* Sc5Co2Au (No. 69), neutral cobalt on the gold site, periodic cell with 32 atoms: HSE06 density of states within about 0.4 eV of the Fermi energy 0.628 states/eV per atom
* MgLaNiAl (No. 36): PBEsol atomic volume 19.8 Å³ per atom
* Cd4SSe2Te (I-42m): HISS theoretical bandgap energy 1.88 eV
* Ba2MgUO6 (Fm-3m), Pb substituting for Mg, 1 in 4: HSE06 (remark: doubtful) theoretical maximum gap around the Fermi energy 2.175 eV
* InAl6P4As3 (No. 160), sulfur atom occupying a phosphorus lattice site (site 3 of 4), 1 out of 12: PBEsol (remark: doubtful: it relaxed to a cell whose proportions differ from the given one's by over 8%) total spin moment m_s of the cell 0.369 μ_B, highest spin moment of any atom 0.013 μ_B
* Ta2MoN3 (No. 26): PBEsol Debye temperature from elastic constants 490.8 K
* Mn4Al4SiGe3 (No. 107): optPBE-vdW theoretical bandgap energy 0.00 eV
* Mg3Zn2In (No. 123): r2SCAN atomic volume 19.2 Å³ per atom
* uranium diarsenide (UAs2) (No. 129), (100) surface plane, film 5.9 angstroms in thickness: PBEsol density of states within about 0.2 eV of the Fermi energy 1.822 states/eV per atom, spin polarization ratio near the Fermi energy 85.00 %, highest spin moment of any atom 1.783 μ_B
* Rb2PdI2Br4 (No. 139), neutral rubidium vacancy, periodic cell with 36 atoms: PBEsol theoretical maximum gap around the Fermi energy 0.314 eV, theoretical energy gap between occupied and unoccupied states 0.000 eV
* La6AlSb2 (No. 189), (10-10) surface plane, film 14.7 angstroms in thickness: r2SCAN nearest-neighbor distance averaged over all atoms 3.214 Å, slab thickness between the outermost nuclei 13.05 Å, smallest interatomic separation 3.119 Å
* InAl5N5As (P3m1): PBEsol density of states within about 0.4 eV of the Fermi energy 0.121 states/eV per atom
* Sr2SnO4 (Cmce), Rh substituting for Sn, 1 in 4: MACE-MPA-0 (machine-learned potential) substitution energy E_sub 3.25 eV
* LaPd6Bi (No. 123), silicon atom occupying a bismuth lattice site, 1 out of 4: HSE06 substitution energy E_sub -0.04 eV
* MgScGaSe4 (No. 16): PBEsol theoretical bandgap energy 1.10 eV
* gadolinium ditelluride (GdTe2) (No. 129): PBEsol+SOC (remark: doubtful) density of states within about 0.4 eV of the Fermi energy 1.050 states/eV per atom
* Zr4BN2 (Cmcm), F substituting for N, 1 in 12: MGGAC density of states within about 0.4 eV of the Fermi energy 0.360 states/eV per atom
* Sr2Pt4Ga3Bi (No. 21), zinc atom occupying a gallium lattice site (4-fold site), 1 out of 9: PET-OMat-S (machine-learned potential) substitution energy E_sub 0.18 eV
* MgSc3Pd2, (110)-oriented film, roughly 12 Å in thickness, outermost Mg sites occupied by Li: r2SCAN work function Φ 3.49 eV
* lutetium scandate (LuScO3) (No. 194), (11-20) surface plane, film 5.3 angstroms in thickness: HSE06 E_vac − E_VBM 5.46 eV
* arsenic trioxide (As2O3) (No. 5), 2D sheet, 4-layer: r2SCAN+D3(BJ) m_h* (harmonic average over directions) 1.071 m_0
* K2AgAuS2 (C2/m), (010) surface, 12.6 Å film: HISS (remark: doubtful: it includes the strain energy of another functional's geometry) surface energy σ 0.18 J/m²
* VMo3 (No. 71), (010) surface plane, film 10.9 angstroms in thickness: r2SCAN nearest-neighbor distance averaged over all atoms 2.633 Å, slab thickness between the outermost nuclei 8.676 Å, smallest interatomic separation 2.589 Å
* In3GaTe2Se2, 2D sheet: SevenNet-l3i5+D3(BJ) (machine-learned potential) E_mix (reference: In3GaSe4 and In3GaTe4 sheets of the same type) 4.367 meV/atom